| crystal | symmetry | system | functional | total magnetic moment per atom [μ_B/atom] |
|---|---|---|---|---|
| RuNi | No. 156 | (11-20) face, film thickness 3.9 Å | HSEsol | 1.00 |
| Co<sub>8</sub>Au | No. 139 | - | HSE06 | 1.69 |